Computed values

DFT-PBEsol predicts that Pt_2 cluster adsorbed on Mo(110) (most stable structure located, not reacted with the substrate) (remark: the same calculation in r2SCAN+rVV10 missed its lab check; the program warned about an electronic state) has a binding energy per atom against free atoms (positive if bound) of 6.96 eV. RPBE//rev-vdW-DF2 predicts that CCHCH(O)CHC* → CCHCHO* + CHC* on Ir(111) (remark: not checked against measurements) has a reaction energy (each species adsorbed separately) of -0.01 eV. r2SCAN+rVV10 on rescaled rev-vdW-DF2 geometries gives Si-terminated MnP-type RhSi(011) with one Si atom replaced by Sb at a depth of 4.2 Å (axes chosen so that b < a < c) (remark: the same calculation in rev-vdW-DF2 missed its lab check on pure metals) a substitution energy (Sb taken from gaseous SbH3 minus 3/2 H2, Si returned to solid Si) of 0.04 eV. RPBE on r2SCAN geometries gives an added Ru atom in a-Ti47N33O20 (relaxed from the largest voids, site-averaged) (remark: not checked against measurements; a learned potential made the glass) a solution energy (against bulk Ru) of 1.81 eV. DFT (r2SCAN) gives molybdenum disilicide (space group I4/mmm, No. 139) (C11b phase, under uniaxial compressive stress along [001]) a transverse strain (perpendicular to the load and to [100], at 12% compressive strain) of 2.9 %, a transverse strain (perpendicular to the load and to [100], at 14% compressive strain) of 3.7 % and a transverse strain (perpendicular to the load and to [100], at 16% compressive strain) of 4.8 %. HSE06 on r2SCAN+rVV10 geometries predicts that Pca2_1 HfO2:W with 12.5% W and 6.25% charge-compensating vacancies, both on the cation sublattice (unstressed, a single quasi-random Hf26W4O64 supercell, uniform P reversal in which polar and spacer layers trade places) (remark: not checked against measurements; may be too low, as this method's own top may lie elsewhere) has a switching barrier of 1.7 meV per formula unit. ωB97M-V//ωB97X-D3(BJ) predicts that the gas-phase dissociative electron attachment e⁻ + HfOI → HfI + O⁻ (remark: not checked against measurements) has a thermochemical threshold energy at 0 K of 6.00 eV. ωB97M-V//PBE0-D3(BJ) predicts that the gas-phase reaction BCl2(dmp) → BCl2 + dmp (dmp: 3-dimethylaminopropyl) (remark: not checked against measurements) has a bond dissociation enthalpy at 298 K of 539.6 kJ/mol, a Gibbs energy of reaction at 298 K and 1 bar of 470 kJ/mol, a Gibbs energy of reaction at 500 K and 1 bar of 423 kJ/mol and a Gibbs energy of reaction at 700 K and 1 bar of 377 kJ/mol. RPBE//r2SCAN+rVV10 predicts that the etch step (*N)2(*NH)ZrF + H2O(g) → (*N)2ZrF(OH)···*NH2 (H2O adding across the Zr-N back bond (to *NH); Zr in place of the reacting Si atom; the site also has a dative bond to *NH) on NH2/NH-terminated β-Si3N4(0001) (6.0 NH2/nm², 6.0 NH/nm²) (1.50 nm² surface cell) (remark: r2SCAN+rVV10 missed its lab check on barriers) has an activation barrier (from the adsorbed state) of 0.47 eV, a transition-state energy (relative to the separated reactants) of 0.46 eV and a reverse barrier of 0.81 eV. ωB97M-V/SMD//B3LYP-D4 with no outer waters predicts that [CeF6]2- (solvent: water) (singlet octahedral complex) has a Wiberg bond order from Ce to F of 0.77. r2SCAN+rVV10 predicts that polar orthorhombic (Pca21) HfO2 with In on 6.25% of the cation sites and Ta on 6.25% of the cation sites (stress-free, one quasi-random Hf28In2Ta2O64 cell, single domain, axis 1 the long one and 3 along the polarization as counted from fluorite) (remark: not checked against measurements) has a piezoelectric constant e33 of -1.42 C/m², a piezoelectric constant e31 of -1.80 C/m², a piezoelectric constant e32 of -1.44 C/m², a piezoelectric constant e15 of -0.25 C/m² and a piezoelectric constant e24 of 0.63 C/m². harmonic transition-state theory on RPBE//rev-vdW-DF2 predicts that breakdown of CH3NH already adsorbed on Al/Co-terminated CoAl(110) into CH3* and NH* has a log10 of the forward rate constant in s⁻¹ (200 °C) of -1.0, a log10 of the forward rate constant in s⁻¹ (300 °C) of 1.5, a log10 of the forward rate constant in s⁻¹ (400 °C) of 3.2 and a log10 of the backward rate constant in s⁻¹ (300 °C, per site at unit coverages) of -3.4. DFT (r2SCAN) predicts that the Cr interstitial in IGZO (space group P2/m, No. 10) (ordered cations, minimum-energy point on the diffusion path) (remark: depends on the cell's size; a rival form or path lies close; the supercell may bias an open shell's anisotropy; not checked against measurements) has a lowest principal value of the elastic dipole (positive if it expands the crystal) (charge +3, Fermi level at the valence band top) of 7.6 eV, a middle principal value of the elastic dipole (positive if it expands the crystal) (charge +3, Fermi level at the valence band top) of 14.6 eV and a highest principal value of the elastic dipole (positive if it expands the crystal) (charge +3, Fermi level at the valence band top) of 55.6 eV. HSE06 + Boltzmann transport with a constant mean free path predicts that YPt2 (space group Fd-3m) (r2SCAN structure) (remark: not checked against measurements) has a transverse orbital magnetoresistance Δρ/ρ (averaged over three axes, with field times mean free path at 100 T nm) of 1.2 %, a transverse orbital magnetoresistance Δρ/ρ (averaged over three axes, with field times mean free path at 1000 T nm) of 53 %, a longitudinal orbital magnetoresistance Δρ/ρ (averaged over three axes, with field times mean free path at 100 T nm) of 0.46 % and a longitudinal orbital magnetoresistance Δρ/ρ (averaged over three axes, with field times mean free path at 1000 T nm) of 11 %. r2SCAN+rVV10 predicts that Sn(OtBu)4 adsorbed on α-cristobalite SiO2(101) with 4.9 single silanols per nm² (coverage 0.61 per nm², intact) has a deformation energy of the surface of 0.33 eV, a deformation energy of the adsorbate of 0.24 eV, an interaction energy of the deformed adsorbate and surface of -1.78 eV and a nonlocal dispersion term of the adsorption energy of -0.67 eV. HSE06 on r2SCAN geometries gives an O atom (bonded to 2 In and 2 Ga; 3.46 Å from the defect) at interstitial H (charge -1; as a hydroxyl; nearest metals Zn at 2.2 Å, In at 2.5 Å, In at 2.6 Å, Ga at 2.7 Å and Zn at 2.7 Å) in amorphous indium gallium zinc oxide with an atomic ratio of In:Ga:Zn = 2:2:1 (remark: such values missed their lab check; a learned potential made the glass; metals trap two of the electrons, and in HSE06 such forms are almost never as stable as charge +1; includes a lasting rearrangement of the glass) a quadrupole coupling C_Q of ¹⁷O of 3.24 MHz.